{"formula": "reaction 2 Zn(C2H5)2(g) + MoO2I2(g) → Mo(s) + 2 Zn(C2H5)I(g) + C2H4(g) + 2 CO(g) + 3 H2(g)", "xc": "ωB97M-V with measured sublimation enthalpies", "remark": "this method missed its lab check", "reaction enthalpy at 298 K [eV]": 0.17}
{"formula": "reaction RuOF4(g) + 1/3 (CH3)3CNH2(g) → Ru(s) + 2/3 CF2O(g) + 1/3 HCN(g) + 1/3 CO(g) + 1/3 H2(g) + 8/3 HF(g)", "xc": "ωB97M-V with measured sublimation enthalpies", "remark": "this method missed its lab check", "reaction enthalpy at 298 K [eV]": -3.98}